DFT results

CsBi(SeO4)2 in R-3 / r²SCAN / highest phonon frequency: 959 cm-1 / mean phonon frequency: 340 cm-1 / Debye temperature of the mean phonon frequency: 651 K / widest phonon gap: 326 cm-1 / zero point energy: 63.1 meV/atom / isochoric specific heat at 298 K: 0.365 J/(g K)